Calculations on trigonal InScF6 (P-3m1) with DFT-PBE yield a formation energy from the elements of -3.1 eV/atom.
Calculations on hexagonal TaVC2 (P-6m2) with RPBE yield a formation energy from the elements of -0.4 eV/atom.
With PBE+D3, we obtain for rhombohedral caesium hexafluorobismuthate (R-3) (under biaxial strain of +1% in the (0001) plane) a calculated VBM–CBM gap of 2.9 eV.
With DFT (LDA), we obtain for Nb2S2SeTe (P3m1) a cell volume per atom of 21 A^3/atom.